DFT results

DFT-HSE06 predicts that antifluorite Mg2Ge (Fm-3m) (on the r2SCAN structure) (remark: on the structure from r²SCAN, of the electrons alone, at long wavelengths) has a refractive index of 3.66 and a birefringence of 0.000. When it is measured, the refractive index is 3.73.